Calculated properties

Calculations on Mo5WN3 in P3m1 ((0001) plane strained biaxially by +2%) with HSE yield a computed E_gap of 0.00 eV.

Calculations on La3Ni2C6 in I4/mmm with r²SCAN yield a computed E_gap of 0.00 eV.

Calculations on Pb3Al2La2Ge in P3m1 (uniaxial ε_[11-20] = +1.6%, ε_⊥ = 0) with HSE yield a computed E_gap of 0.00 eV.

Calculations on Y4AuZn in P4/mmm with HSE yield a computed E_gap of 0.00 eV.

Calculations on La3TiO4Cl5 in Pnma with HSE yield a computed E_gap of 5.15 eV.

With HSE, we obtain for TiZnH6 in R-3m a computed E_gap of 0.00 eV.

With HSE06+D3, we obtain for YClAt2 in R3m a computed E_gap of 2.70 eV.

Calculations on LaZrPd6 in P4/mmm (+1.5% uniaxial strain along [100], other dimensions held) with GGA-PBEsol yield a computed E_gap of 0.00 eV.

Calculations on ordered PtGeTe0.5Se0.5 in P21 with evGW0@r²SCAN yield a computed E_gap of 0.85 eV.

With r²SCAN, we obtain for ordered NaSi0.75Ge0.25 in Pmm2 (ε_biax = +1% in the (010) plane, all other strains zero) a computed E_gap of 0.00 eV.

With HSE, we obtain for MgNaSbI6 in P312 a computed E_gap of 2.95 eV.

With rev-vdW-DF2, we obtain for FePS4 in C2/m (in the FePSe4 lattice) a computed E_gap of 0.00 eV.

With HISS+SOC, we obtain for K4Cs2I5Br in Amm2 a computed E_gap of 4.84 eV.

With DD-RSH-CAM, we obtain for Al3CuAs2Se2 in P-4m2 a computed E_gap of 2.32 eV.

Calculations on Al3Ru4Nb in I4/mmm with HSE yield a computed E_gap of 0.00 eV.

Calculations on FeMnTi2 in Pm-3m with HISS yield a computed E_gap of 0.00 eV.

With mBEEF, we obtain for ordered In0.5Al0.5P0.25Sb0.75 in R3m (remark: doubtful: the gap is so narrow that the bands may be crossed or inverted) a computed E_gap of 0.03 eV.

Calculations on CdZn6Te7 in R3m with N12-SX yield a computed E_gap of 1.91 eV.

With r²SCAN-L, we obtain for Ca3IrO6 in Fm-3m (remark: doubtful: the run may have ended in a false, metastable or unconverged electronic or spin state) a computed E_gap of 0.00 eV.

With HISS, we obtain for Pb4Ni4Y3 in Immm a computed E_gap of 0.00 eV.

Calculations on AgCaS2 in P4/mmm with HSE yield a computed E_gap of 0.00 eV.

Calculations on TlOBr in Pmmn with HSE06+D3(BJ) yield a computed E_gap of 1.71 eV.

With r²SCANh, we obtain for ordered Hf0.5Ti0.5S1.5Se0.5 in Cm (shear strain of +1.8% between the [001] and [010] directions) a computed E_gap of 0.94 eV.

With HSE06+D3, we obtain for C5H6N2O4 in P-1 (at 1.5 GPa) a computed E_gap of 4.88 eV.

With HSE, we obtain for NiBa2F6 in I4/mmm a computed E_gap of 5.45 eV.

With HSE, we obtain for Ti2HfC2 in P3m1 a computed E_gap of 0.00 eV.

Calculations on zirconium orthogermanate in Cm (in the TiGeO4 lattice) with GW (G0W0 from PBEsol) yield a computed E_gap of 5.48 eV.

Calculations on titanium(II) oxide in P-62m (ε_biax = +1.5% in the (0001) plane, all other strains zero) with GGA-PBEsol yield a computed E_gap of 0.00 eV.

With GGA-PBEsol, we obtain for cubic nickel diphosphide a computed E_gap of 0.00 eV. Experimentally, NiP2 (monoclinic, C2/c) has a band gap of 0.5 eV (polycrystal, thermal gap, extrapolated to 0 K, resistivity versus temperature).

Calculations on PtRuLaSi2 in P4/nmm with HSE yield a computed E_gap of 0.00 eV.

With LDA, we obtain for SnReS4 in C2/m a computed E_gap of 0.00 eV.

Calculations on Pd3CoPtNi5 in Pm (+3% biaxial strain in the (001) plane, other dimensions held) with BEEF-vdW yield a computed E_gap of 0.00 eV.